Formula & Symmetry & Method & D(E) averaged from about 0.2 eV below to about 0.2 eV above EF [states/eV per atom] \\
\hline
TiReS2Se2 & P-6m2 & r²SCAN & 0.505 \\